{"compound": "MoS2", "space_group": "P63/mmc", "system": "2H polytype, in shear on (10-10) along [-12-10], other stresses relaxed", "method": "r2SCAN+rVV10", "remark": "past the first instability in r2SCAN+rVV10", "deformation energy (17.5% strain in shear) [meV per atom]": 127.0, "deformation energy (21% strain in shear) [meV per atom]": 170.9, "deformation energy (24.5% strain in shear) [meV per atom]": 214.6}
{"compound": "Hf0.5Zr0.5O2:Sc (Pca2₁, 12.5% cation-site substitution, 3.12% of O sites vacant for charge balance)", "system": "film orientation (001), -2% biaxial strain, single quasi-random Hf14Zr14Sc4O62 supercell, lowest unconstrained path located for switching 32 formula units", "method": "DFT-r2SCAN", "remark": "not checked against measurements; the polar phase is strongly distorted", "polarization switching barrier [meV per formula unit]": 22.1}
{"compound": "MgO", "system": "Sc-Ga pair (Sc(Mg)–Ga(Mg)), charge -1, spin 1/2, about C2v symmetry, nucleus: O with 5 Mg at 2.07 to 2.12 Å and 1 Sc at 2.32 Å, 2.32 Å from the atom with the most spin, mean of 2 alike", "method": "PBEsol on HSE06 geometries", "remark": "not a gapped ground state in this method", "¹⁷O hyperfine coupling (Axx + Ayy + Azz)/3 [MHz]": -4.28, "¹⁷O anisotropic HFCC A_aniso (A∥ = A_iso + 2A_aniso) [MHz]": -0.59, "nuclear quadrupole coupling constant of ¹⁷O [MHz]": 0.33, "Voronoi atomic spin population ρ [electrons]": 0.008}
{"compound": "GaAs", "system": "vacancy-Te pair (Vac(As)–Te(As)), charge +2, atom: Te with 4 Ga at 2.66 to 2.94 Å, part of the defect", "method": "PBEsol ΔSCF on r2SCAN geometries", "remark": "such values missed their lab check, which had only other elements; one k-point can split like atoms by about 0.3 eV", "Te 3d core-level shift with respect to Te_As in the +1 charge state [eV]": 0.04}